Computed values

4H-silicon carbide, point defect In(C), on the 2b site with 4 Si neighbours at a mean 1.88 Å by HSE06 hybrid DFT -> nearest-neighbour In–Si distance, charge state +1 2.29 Å, Δr(In) from the lattice site, q = +1 0.07 Å, nearest-neighbour In–Si distance, charge state 0 2.27 Å, Δr(In) from the lattice site, q = 0 0.05 Å